Q: What does PET-OMAD-S (machine-learned potential) give for Nb₄CNS₂ [No. 164] (+3.6% shear strain between [1-100] and [0001])?
A: The elastic strain energy is 6.639 meV atom⁻¹ and the shear component of the stress tensor is 4.353 GPa.

Q: What does BLYP give for BiIn₃O₆ [No. 146]?
A: The heat of formation is -1.4 eV atom⁻¹.

Task: estimate the GW (G0W0 from PBE) result for tetragonal BaTiO₃ [No. 99] (+1.2% uniaxial strain along [110]).
Answer: theoretical lowest direct band-gap energy E_dir 3.575 eV
In experiments on unstrained BaTiO3 (P4mm), the smallest direct gap is 3.05 eV (298 K, optical absorption).

Q: What does SevenNet-0 (machine-learned potential) give for SrMg2CO [P3m1] (-1.6% biaxial strain in the (10-10) plane) (remark: without LO-TO splitting)?
A: The highest-frequency Γ mode without LO–TO splitting is 546 cm^-1.

Task: estimate the HSE06 hybrid DFT result for ordered MnS₀.₅Se₀.₅ [No. 12].
Answer: magnetization M 0.0 Bohr magnetons per atom

Task: estimate the GGA-PBEsol result for wurtzite ZnS [P63mc] (+0.75% uniaxial strain along [0001]).
Answer: theoretical lowest direct band-gap energy E_dir 2.107 eV
When unstrained ZnS (2H, P63mc) is measured, the band gap is 3.91 eV (2 K, gap at Gamma).

Q: What does MACE-MPA-0 (machine-learned potential) give for K₂Ag₈Te₃Se₃ [No. 25]?
A: The average volume per atom is 27 Å³/atom.

Task: estimate the MACE-MPA-0 (machine-learned potential) result for Sr₃SnTi₂O₉ [No. 123].
Answer: average volume per atom 13 Å³/atom

Q: What does PW91 give for MnCoB₈ [No. 10]?
A: The theoretical E_gap is 0.0 eV.

Task: estimate the r2SCAN meta-GGA result for CaCuP [P63/mmc] (remark: doubtful: it includes the strain energy of another functional's geometry).
Answer: heat of formation -1.0 eV atom⁻¹

Q: What does r2SCAN meta-GGA give for TaNb2C3 [Immm]?
A: The average volume per atom is 11 Å³/atom.

Q: What does SevenNet-l3i5+D3(BJ) (machine-learned potential) give for Ba3HfTi2O9 [P4mm] (-1.2% biaxial strain in the (001) plane) (remark: doubtful)?
A: The elastic strain energy is 3.849 meV atom⁻¹ and the average of the two in-plane principal stresses (tension taken as positive) is -3.627 GPa.